Crystal; Space group; Functional; Result
triplite manganese(II) phosphate fluoride; -; r²SCAN+U; "NV (300 K) 4e+20 cm⁻³; energy separation to the next valence band of the same spin 0.00 eV; energy separation between the spin-up and spin-down valence-band maxima 0.12 eV"
GdK3Br6; #5; r²SCAN+rVV10; "NV (300 K) 3.1e+20 cm⁻³; energy separation to the next valence band of the same spin 0.01 eV; energy separation between the spin-up and spin-down valence-band maxima 0.06 eV"
Rb3Sc2PuSe6; C2/m; r²SCAN+rVV10; "NV (300 K) 3.1e+20 cm⁻³; energy separation to the next valence band of the same spin 0.00 eV; energy separation between the spin-up and spin-down valence-band maxima 0.89 eV"
VCaRbF6; #74; r²SCAN+U; "NV (300 K) 2.7e+20 cm⁻³; energy separation to the next valence band of the same spin 0.13 eV"
EuHBr; P4/nmm; r2SCAN; "NV (300 K) 5.4e+21 cm⁻³; energy separation to the next valence band of the same spin 0.00 eV; energy separation between the spin-up and spin-down valence-band maxima 2.93 eV"
FeCo2F6; #12; r²SCAN+U; "NV (300 K) 1.5e+21 cm⁻³; energy separation to the next valence band of the same spin 1.94 eV; energy separation between the spin-up and spin-down valence-band maxima 1.20 eV"
IrGd2Ba3O9; #164; r2SCAN; "NV (300 K) 6.1e+19 cm⁻³; energy separation to the next valence band of the same spin 0.00 eV; energy separation between the spin-up and spin-down valence-band maxima 0.07 eV"
VCrKBr6; #163; r²SCAN+U+rVV10; "NV (300 K) 1.4e+21 cm⁻³; energy separation to the next valence band of the same spin 0.00 eV; energy separation between the spin-up and spin-down valence-band maxima 1.54 eV"